SnGeSe2 (space group Pmc21, orthorhombic), neutral Ge(i), 32-atom cell, μ_i = μ_i(pure element) by PET-OMAD-S (machine-learned potential) (remark: doubtful: it includes the strain energy of another functional's geometry) → formation enthalpy 1.50 eV
LiAg2Al (space group Fm-3m, cubic), neutral V(Ag), 32-atom cell, μ_i = μ_i(pure element) by PBE → formation enthalpy 0.93 eV
Ga3Al3As5Sb (space group P3m1, trigonal), neutral As(Sb), 48-atom cell, μ_i = μ_i(pure element) by PET-OMat-S (machine-learned potential) → formation enthalpy -0.57 eV
Cu3Se2 (space group Cm, monoclinic), neutral V(Cu) (7-fold site), supercell size: 30 atoms, chemical potential limit: Cu-rich by PBE → formation enthalpy 0.37 eV